Computed values

Calculations on tetragonal Al₂BaS₄ (1 0 0) (space group #125) (11.5-Å-thick slab) with hybrid DFT (HSE06) yield an ionization potential of 6.87 eV.
With DFT-LDA, we obtain for neutral oxygen at an interstitial site in tetragonal Co₃Fe (space group #139) (Co-rich environment, 32 atoms per supercell) (remark: doubtful: it includes the strain energy of another functional's geometry) a formation enthalpy of -1.59 eV.
Calculations on monoclinic Ag₃Ca₂In₂ (1 0 0) (space group #12) (5.1-Å-thick slab) with DFT (PBEsol) yield a surface energy γ of 0.74 J/m^2.
With hybrid DFT (HSE06), we obtain for a neutral C vacancy (next to 6 W) in Ti2W2C3 (space group R3m) (28-atom cell) (remark: doubtful: the average over energy may be far from the value at the Fermi level itself, and can even change the other way) an average DOS within approximately ±0.4 eV of the Fermi level of 0.290 states/eV per atom.
With HSEsol, we obtain for the (100) surface of Ta2Ni3 (space group P4/nmm) (6.3 Å film) an average DOS within approximately ±0.2 eV of the Fermi level of 0.592 states/eV per atom.
With MACE-MPA-0 (machine-learned potential), we obtain for hexagonal Hf₂P₂Pd (space group #194) a lowest ω_opt(Γ) (< 0 if imaginary) of -53.26 cm-1.
Calculations on a substitutional silver impurity at the cadmium site in tetragonal As₄CdSi₂Zn (space group #82) (1 out of 5) with DFT (r2SCAN) yield a cell parameter a of 5.753 Å, a unit cell dimension c of 10.92 Å, a ⟨dNN⟩ (dopant site, 4-fold coordination) of 2.541 Å and a volume change per atom of -0.481 %.
With TASK, we obtain for a neutral hafnium-on-aluminum antisite in cubic AlAuHf (space group #216) (supercell size: 48 atoms) a net μ_spin per cell of 1 Bohr magnetons and a largest on-site spin moment of 0.455 Bohr magnetons.